Computed values

| Compound | Symmetry | System | Method | Remark | Result |
|---|---|---|---|---|---|
| L12 NbRu3 | Pm-3m, #221 | -2.4% [110] uniaxial strain | DFT (PBEsol) | doubtful | strain energy Es 9.672 meV per atom |
| CdSiSbAs | I212121, #24 | - | MS2 | - | theoretical Eg 0.5 eV |
| NbV4Rh | F-43m, #216 | -3% [001] uniaxial strain | PET-MAD-S 1.6 (machine-learned potential) | - | strain energy Es 4.391 meV per atom; uniaxial stress (+ tensile, − compressive) -3.307 GPa |
| Co5Ni3Pt2 | Amm2, #38 | [010], [001] shear strain component = +6.75% | HSE06 hybrid DFT | - | theoretical Eg 0.0 eV |
| Zr2V2S7Se | Cm | on the lattice of Zr2Sn2S7Se | r2SCAN meta-GGA | - | largest single-site spin moment (m_max) 1.461 μ_B |
| Au5Sn | R32 | +1.5% shear strain between [0001] and [1-100] | r2SCAN meta-GGA | - | reflectance at 589 nm 72.00 %; index of refraction n for 589 nm light 1.711; optical constant k at λ = 589 nm 4.135; index of refraction n for 193 nm light 1.491; optical constant k at λ = 193 nm 1.682 |
| γ-Ba4Ta2O9 | P63/m, #176 | - | DFT-LDA | - | theoretical Eg 4.0 eV |
| LaCoGe6 | P4/mmm | - | BEEF-vdW | doubtful | density of states within about 0.2 eV of the Fermi energy 0.667 states/eV per atom |